DFT results

Compound; Functional; Breaking O-C bond distance at the TS [angstrom]; Magnitude of the TS imaginary frequency with the slab atoms held fixed [1/cm]; net Bader charge on the adsorbate in the activated complex [e]; E_ZPE(TS) − E_ZPE(IS) [eV]
the reaction cyclo[C(CO)CHCHCHCH]* → cyclo[C(C)CHCHCHCH]* + O* on Rh(211); rev-vdW-DF2; 1.99; 368; -1.00; -0.06
the reaction CO2* → CO* + O* on Si-terminated tetragonal MoSi2(112); rev-vdW-DF2; 2.08; 244; -1.56; -0.05
CFO(a) → CF(a) + O(a) on the Mo(110) facet; rev-vdW-DF2; 1.75; 464; -1.39; -0.05